Computed values

According to DFT (PBEsol), GaY3Sc6N10 (space group Amm2, #38) (remark: doubtful: the cell and its end members may not have kept one structure) has an energy of mixing from Sc3Ga2N5 and Sc3Y2N5 in the I4/mmm structure of 35.2 meV/atom.

At the DFT (PBE) level, a Cu substitutional on Ni (next to 2 Ni, 2 Pt and 6 Si) in NiPtSi2 (space group Pmc21, #26) (25% Cu) shows a density of states within about 0.4 eV of the Fermi level of 0.318 states/eV per atom.

At the r2SCAN meta-GGA level, a (001) film of NiGe (about 12 Å thick, with Si for the outermost Ge) shows a density of states within about 0.2 eV of the Fermi level of 0.412 states/eV per atom.

According to DFT (PBEsol), the (110) surface plane of cubic boron arsenide (8.5 Å film) has an electron affinity of 4.84 eV.

At the PBE+D3(BJ) level, SnSSe (space group C2/m, #12) shows a mean spacing of the layers of 5.915 Å.

According to SevenNet-0 (machine-learned potential), RuRhAl2 (space group P4/mmm) (remark: without LO-TO splitting) has a highest zone-center phonon of 372 cm⁻¹.

At the DFT (PBE) level, the (110) surface plane of bcc iron (9.8 Å film) shows a density of states within about 0.2 eV of the Fermi level of 1.122 states/eV per atom, a spin polarisation near the Fermi level of 14.65 % and a largest spin moment on one atom of 2.607 μB.

According to PET-OMat-S+D3(BJ) (machine-learned potential), a sheet of 3R-MoS2 (space group R3m) (1 layer) has a cleavage energy of 0.48 J/m².

At the HSE06@PBE level, the (110) surface plane of rock salt lithium chloride (space group Fm-3m, #225) (12.6 Å film) shows a theoretical band gap of 6.37 eV. Measurements on bulk LiCl (rock salt, Fm-3m) find a band gap of 9.4 eV (mostly low-temperature values).

According to HSE06@PBE, rock-salt SrSe (space group Fm-3m) has a theoretical band gap of 3.18 eV. In the lab, SrSe (Fm-3m) shows an optical gap of 3.73 eV (NaCl type, 300 K, absorption edge).

At the DFT (PBE) level, ZnHg4Te5 (space group I-4m2, #119) shows a volume of 35.3 Å³ per atom.

According to r2SCAN meta-GGA, the (001) surface of KNaTe (space group Pnma) (9.2 Å film) has an ionization energy of 3.58 eV.